zinc-blende ZnPo, neutral polonium monovacancy, calculated in a cell of 32 atoms / DFT-r2SCAN / mean outward relaxation of the nearest neighbours around the defect: -0.725 Å / maximum displacement of a host atom from its unrelaxed position: 0.725 Å
PtU2C2(110) surface (space group I4/mmm, no. 139), 9.8 Å thick film / DFT (LDA) / magnetic moment: 0.5 μ_B/atom
CuIrS2 (space group P21/m), neutral Ir-on-S antisite (site 2 of 2), 32-atom cell / DFT-PBEsol / net spin magnetic moment per cell: 1 Bohr magnetons / maximum local spin moment: 0.466 Bohr magnetons
Zn5Cd2S5Se2 (space group R3m, no. 160), substitutional antimony on the sulfur site (site 4 of 5), site fraction 1/15 / DFT-HSE06 (remark: doubtful: a hybrid seldom loses a moment, so this one has probably kept a false state from its start) / calculated max. energy gap near EF: 1.205 eV / calculated E_gap (HOMO-LUMO): 0.000 eV / net spin magnetic moment per cell: 0.000 Bohr magnetons / maximum local spin moment: 0.000 Bohr magnetons
Zn4Rh5Mg(110) surface (space group P4/mmm, no. 123), 4.2 Å thick film / DFT-r2SCAN / DOS within ~0.2 eV of EF: 1.248 states/eV per atom
Zn5AuPd4(110) surface (space group P4/mmm, no. 123), 8.1 Å thick film / DFT-HSE06 (remark: doubtful: it includes the strain energy of another functional's geometry) / surface energy γ: 1.3 J/m^2
In3AuTi4 (space group P4/mmm, no. 123) / DFT-PBEsol / formation energy: -0.3 eV atom⁻¹
InAlLa2O2 (space group P4mm, no. 99) / DFT-r2SCAN / crystallographic density Dx: 5.390 g/cm3 / ⟨dNN⟩: 2.592 Å / average bond length from In to its 4 closest atoms: 3.059 Å / average bond length from Al to its 4 closest atoms: 3.059 Å